Simulation summary

Within BEEF-vdW, In at the Zn position in Pd$_7$ZnSb$_2$As$_2$ (#12) (1 out of 4) is found to have a density of states within about 0.4 eV of the Fermi level of 0.425 states/eV per atom.
Within AM05, Au$_7$CuIn$_2$Sb$_2$ (#69) is found to have a density of states within about 0.4 eV of the Fermi level of 0.380 states/eV per atom.